[RPBE] NdCo2B2 in I4/mmm, (001) surface: RPBE E_ads(CO, molecular) = -1.38 eV